Computed values

Within r2SCAN, MgZn₄O₅ (#71) is found to have a lattice constant a of 3.016 Å, a lattice constant b of 4.261 Å, a lattice constant c of 15.07 Å, a density of 6.276 g/cm³, a mean distance to the nearest neighbour of 2.122 Å and a shortest distance from Zn to its first shell of neighbours of 2.129 Å.